Simulation summary

an adatom of In on free-standing monolayer GaSe by HSE (remark: such sites, shapes and spins missed their lab check) => height of the In atom above the outermost atomic plane (q = 0) 2.32 Å, Bader charge on In (q = 0) 0.57 e, overall spin moment when the charge is -1 0.0 μ_B, nearest-neighbour In–Se distance in charge state -1 2.89 Å, height of the In atom above the outermost atomic plane (q = -1) 2.22 Å, Bader charge on In (q = -1) 0.57 e